First-principles data

| Compound | Symmetry | Case | Theory | Substitution energy E_sub [eV] |
|---|---|---|---|---|
| BiScBa₂O₆ | Fm3̄m | Sn dopant on a Bi site (Sn_Bi), 1-in-4 replacement | DFT-PBEsol | -0.99 |